[vdW-DF] Rb3CrF6 in Fm-3m (remark: doubtful: it includes the strain energy of another functional's geometry): energy of formation = -3.12 eV per atom
[vdW-DF3-opt2] W3Mo2S7Se3 in Cm, sheet, 1 layer (remark: doubtful: it includes the strain energy of another functional's geometry): energy of formation = -0.82 eV per atom
[DFT-HSE06] Al4FeLa in Pmma, #51 (remark: doubtful: it includes the strain energy of another functional's geometry): energy of formation = -0.26 eV per atom
[r2SCAN+rVV10] Hf3Zr3Fe8In2 in Cm (remark: doubtful: it includes the strain energy of another functional's geometry): energy of formation = 0.02 eV per atom